DFT results

α-cristobalite SiO2(101) surface with a coverage of 4.9 Cl/nm², etch step (*O)3SiCl + HF(g) + HF(g) → (*O)2SiClF + *OH + HF(g) (HF breaking the Si-O back bond, with a second HF as the proton's relay), lateral cell size: 1.63 nm²
functional: r2SCAN+rVV10
ZPE correction to the activation energy from the adsorbed state: 0.02 eV
ZPE correction to the transition-state energy relative to the separated reactants: 0.17 eV
zero-point correction ΔE_ZPE to the adsorption energy of the co-adsorbed reactant pair: 0.15 eV
ZPE contribution to the overall reaction energy (reactants and products both separated): 0.11 eV